La2Al3Si in Pmm2 by DFT-PBEsol -> G$_{VRH}$ 54.41 GPa, isotropic Young's modulus in the Voigt–Reuss–Hill (VRH) scheme 130.8 GPa, Drude plasma energy ħω_p averaged over directions 2.992 eV, orientationally averaged ρλ figure of merit 24.81 10⁻¹⁶ Ω m², Poisson's ratio (Voigt–Reuss–Hill average) 0.202, isotropic aggregate V$_{P}$ 5.650 km s⁻¹